We ran r²SCAN on Ba7Sr16CaFe16N32 in P1 and found that its volume per atom is 19 A^3/atom. When WTl2O6 in #14 is calculated with r²SCAN, the volume per atom is 13 A^3/atom.